Calculated properties

DFT (r2SCAN) gives Si substituting for Sc at the Σ11 (113)[1-10] symmetric tilt grain boundary in L12 Al3Sc (1.81 solutes per nm² of boundary) (remark: the solute changed the boundary's structure) a shortest Si-Al distance of 2.63 Å, a shortest Si-Sc distance of 2.84 Å, a Bader charge of the Si solute of -1.90 e and an expansion normal to the boundary, relative to the clean one of -0.11 Å.

DFT (r2SCAN) gives Si-decorated Σ5 (310)[001] symmetric tilt GB in face-centred cubic Al (substitutional at Al site, 0.99 solute atoms/nm²) a shortest Si-Al distance of 2.51 Å and an expansion normal to the boundary, relative to the clean one of -0.05 Å.